CuHfP<sub>2</sub> in P4/nmm, (101) facet, film thickness 9.9 Å; SevenNet-l3i5 (machine-learned potential); surface energy: 1.22 J/m2
Ni<sub>6</sub>SiS<sub>2</sub> in I4mm, (100) facet, film thickness 3.5 Å; HSE (remark: doubtful: it includes the strain energy of another functional's geometry); surface energy: 1.18 J/m2
LaAg2Al2 in P4/nmm, (100) surface, 11.0 Å film; GAM (remark: doubtful: it includes the strain energy of another functional's geometry); surface energy: 1.06 J/m2
Ag<sub>2</sub>Cr<sub>2</sub>SiS<sub>6</sub> in C2/m, (010) facet, film thickness 10.2 Å; r2SCAN+rVV10 (remark: not the ground state; doubtful: it includes the strain energy of another functional's geometry); surface energy: 0.89 J/m2
V<sub>6</sub>Mo<sub>2</sub>Mn in C2/m, (001) facet, film thickness 18.9 Å; MS1 (remark: doubtful: it includes the strain energy of another functional's geometry); surface energy: 3.24 J/m2
CeNiSb<sub>2</sub> in P4/nmm, (100) facet, film thickness 13.0 Å; SevenNet-0 (machine-learned potential); surface energy: 0.63 J/m2
CoNiGe2 in Pmn21, (010) surface, 5.3 Å film; GGA-PBEsol; surface energy: 2.34 J/m2
NaAgN<sub>2</sub>O<sub>4</sub> in Fdd2, (010) facet, film thickness 8.3 Å; GGA-PBEsol; surface energy: 0.19 J/m2
HfFe<sub>4</sub>Ge<sub>6</sub> in I-42m, (100) facet, film thickness 9.1 Å; r²SCAN (remark: doubtful: the cells may be in different spin or electronic states, so their differences needn't come from the stated change); surface energy: 1.53 J/m2
ZnInAsSe in R3m, (11-20) facet, film thickness 12.5 Å; GGA-PBEsol; surface energy: 0.43 J/m2
Hf<sub>2</sub>AlN in R-3m, (11-20) facet, film thickness 6.3 Å; r²SCAN; surface energy: 2.03 J/m2
NaPrTiO<sub>4</sub> in P4/nmm, (100) facet, film thickness 3.7 Å; HSE (remark: doubtful: it includes the strain energy of another functional's geometry); surface energy: 0.32 J/m2
RbHS in R3m, (11-20) facet, film thickness 10.3 Å; r2SCAN+D3(BJ); surface energy: 0.28 J/m2
ordered Cd<sub>0.8</sub>Hg<sub>0.2</sub>Se in I-4m2, (100) facet, film thickness 4.3 Å; r²SCAN; surface energy: 0.28 J/m2
KRhSe<sub>2</sub> in R3m, (11-20) facet, film thickness 3.8 Å; mBEEF (remark: doubtful: it includes the strain energy of another functional's geometry); surface energy: 0.50 J/m2
PtAg3 in C2/m, (010) surface, 4.2 Å film; BEEF-vdW (remark: doubtful: it includes the strain energy of another functional's geometry); surface energy: 1.09 J/m2
V<sub>2</sub>SiN<sub>2</sub>S<sub>2</sub> in P-6m2, (11-20) facet, film thickness 7.5 Å; r²SCAN; surface energy: 1.49 J/m2
PdCuIn<sub>4</sub> in I422, (100) facet, film thickness 13.2 Å; r2SCAN+SOC (remark: doubtful: it includes the strain energy of another functional's geometry); surface energy: 0.82 J/m2
Ta3W2Mo in P2/m, (100) surface, 11.2 Å film; r2SCAN+SOC (remark: doubtful: it includes the strain energy of another functional's geometry); surface energy: 3.48 J/m2
MnFe<sub>2</sub>PdNi<sub>2</sub> in P4/mmm, (110) facet, film thickness 7.4 Å; SevenNet-0 (machine-learned potential); surface energy: 1.52 J/m2
RuBiSb in P2<sub>1</sub>/c, (010) facet, film thickness 6.8 Å; r2SCAN+rVV10 (remark: doubtful: it includes the strain energy of another functional's geometry); surface energy: 1.20 J/m2
trigonal Te in P3<sub>1</sub>21, (0001) facet, film thickness 11.9 Å; GGA-PBEsol; surface energy: 0.33 J/m2
ZrCo<sub>2</sub>As<sub>2</sub> in P4/nmm, (100) facet, film thickness 7.9 Å; MACE-MPA-0 (machine-learned potential); surface energy: 1.00 J/m2
Cd<sub>4</sub>SnSe<sub>5</sub> in I4/mmm, (100) facet, film thickness 4.0 Å; r2SCAN+rVV10; surface energy: 0.46 J/m2